formula  space group  method  result
PuLiNa2Br6  #146  r2SCAN+rVV10  E_above_hull 32 meV/atom; cohesive energy of the solid 3.46 eV/atom; crystallographic density Dx 4.42 g/cm^3; formation energy with SOC -1.796 eV/atom
Ba2CaPd4Bi3  P-4m2  r2SCAN+rVV10  imaginary part of the interband dielectric function at 3 eV 10; imaginary part of the interband dielectric function at 5 eV 6.8
C4H2CsN3O4  #14  r2SCAN+rVV10  elastic tensor component C44 15.1 GPa; elastic tensor component C55 18.6 GPa; elastic tensor component C66 13.6 GPa; elastic tensor component C15 6.7 GPa; elastic tensor component C25 7.0 GPa; elastic tensor component C35 7.0 GPa
Rh4Mn3Hf  #229  DFT-r2SCAN  mean atoms-in-molecules (AIM) basin volume for Hf 12.0 Å³; mean atoms-in-molecules (AIM) basin volume for Mn 10.9 Å³; mean atoms-in-molecules (AIM) basin volume for Rh 18.4 Å³